{"compound": "aniline adsorbed on bare ZrN(100)", "system": "coverage 0.73 per nm², intact", "method": "rev-vdW-DF2", "shortest bond from adsorbate N to surface Zr [Å]": 2.51}